Compound	Space group	Case	Theory	Remark	Result
rutile germania	P42/mnm	substitutional Os impurity at the Ge site (OsGe), charge +1, spin 3/2, about D2h symmetry, nucleus: Ge with 6 O at 1.84 to 1.91 Å, 2.94 Å from the atom with the most spin, mean of 2 alike	DD-PBE0 on HSE06 geometries	the ground state is unsure; the isotropic part lacks core polarization	a_iso(⁷³Ge) -10.8 MHz; ⁷³Ge anisotropic hf coupling A_aniso (A∥ = A_iso + 2A_aniso) -0.41 MHz
the aqueous cleavage of the Si-Ge bond of SiH3-GeH3 (a cluster model of SiGe) by water (helped by NH3)	-	3 further explicit waters, etchant at 1 mol/L, an alternative to the lowest path found, associative path	ωB97M-V/SMD//B3LYP-D4	this method missed its lab check; ωB97M-V's barriers for Ge and SiGe are far above those from measured etch rates	ΔG‡(25 °C, largest rise from reactants or any earlier minimum) 80.2 kJ/mol
clean Al(111) surface	-	surface Al atom (bonded to H and 9 Al; level with the adsorbate-free surface's top heavy atom; one of 2 alike) beside the adsorbed product of the step H2 → H* + H* (H2 dissociates at a bond to H), adsorbate coverage of 0.91 per nm²	r2SCAN ΔSCF on r2SCAN+rVV10 geometries	its lab check passed, but had no case like this; the product may have lower forms	Al 2p3/2 core-level binding energy relative to E_F (calibrated against one experimental peak) 72.76 eV; binding energy offset of the aluminum 2p3/2 photoemission peak from the substrate's own peak 0.11 eV; Al 2p3/2 initial-state shift vs. the substrate line 0.19 eV; final-state relaxation term in BE(Al 2p3/2) − BE(substrate Al 2p3/2) -0.08 eV
bare, unpassivated (111) Cu2O	-	O atom (bonded to H and C; donating an H bond to O) of intact adsorbed acetic acid, adsorbate coverage of 0.81 per nm²	r2SCAN on r2SCAN+rVV10 geometries	another termination may be more stable; the surface is metastable, as it has a lower form; includes a rearrangement of the slab	ground-state q_Bader(O) -1.25 e
ZB indium(III) phosphide	-	substitutional Hg impurity at the In site (HgIn), energetically preferred configuration in each charge state	DD-r2SCAN	-	relaxation volume in charge state -1 with the Fermi level at the valence band maximum -0.9 Å³; relaxation volume ΔV_rel of the -1 charge state, Fermi energy at the conduction band edge -15.0 Å³; sensitivity of the defect formation energy to biaxial tensile strain in the (001) plane, charge state -1, electron chemical potential at the VBM 4 meV/%; formation energy strain slope, uniaxial tension ∥ [110], q = -1, E_F − E_VBM = 0 2 meV/%
the reaction N2O* → NO* + N* on Ru(0001) precovered with 1.3 hfac per nm²	-	1.59 nm² cell, hfac: hexafluoroacetylacetonate	harmonic transition-state theory on optB88-vdW//rev-vdW-DF2	the same calculation in rev-vdW-DF2 missed its lab check on clean surfaces' barriers	log10 of the forward rate constant in s⁻¹ at 200 °C 12.0; log10 of the forward rate constant in s⁻¹ at 300 °C 12.2; log10 of the forward rate constant in s⁻¹ at 400 °C 12.3; log10 of the backward rate constant in site⁻¹ s⁻¹ at 300 °C and unit coverages -8.0; log10 of the reactive uptake coefficient at 300 °C, excluding site blocking by the layer 0.0
zinc-blende ZnSe	-	substitutional H impurity at the Se site (HSe), 1×10²⁰ cm⁻³ defects in the +1 charge state, H displaced from the lattice site on relaxation, without phonon–carrier scattering	r2SCAN + T-matrix and Boltzmann transport	this method missed its lab check on dopants that give free carriers	avg. phonon-defect scattering rate (ΔM only, f = 0.5 THz) 0.024 ns⁻¹; avg. phonon-defect scattering rate (ΔM only, f = 1 THz) 0.40 ns⁻¹; avg. phonon-defect scattering rate (ΔM only, f = 1.5 THz) 2.2 ns⁻¹; avg. phonon-defect scattering rate (ΔM only, f = 2 THz) 9.2 ns⁻¹; avg. phonon-defect scattering rate (ΔM only, f = 3 THz) 36 ns⁻¹
short-circuited TiB2(0001)/ZrO2(001)/TiB2(0001) capacitor with a polar Pca2_1 film and Ti-terminated electrodes	-	t_FE = 8 cation layers, TiB2 (AlB2 type) strained to the FE, abrupt interfaces, single domain, P referenced to Fm-3m fluorite	LDA on r2SCAN+rVV10 geometries	the same calculation in HSE06 missed its lab check; the film became distorted at an interface	φ_Bn at the interface where P points from the electrode into the film 0.63 eV; electron barrier height for polarization directed toward the interface 0.32 eV; φ_Bp at the interface where P points from the electrode into the film 3.17 eV; hole barrier height for polarization directed toward the interface 3.48 eV